Ag4Si2TeSSe4 (Cm, No. 8), 1 + 1 superlattice / DFT (PBEsol) / electron effective mass m* 0.14 m_e